Calculated properties

Compound	Symmetry	System	Method	Calculated band gap Eg [eV]
Na3Ba3AsSb2	-	(10-10) film, about 7 Å thick (on the ordered crystal's own axes), with Ca for the outermost Ba	PBEsol+D3	0.20
B7N4P3	No. 8	nanosheet, 2-layer-thick film	HISS	2.20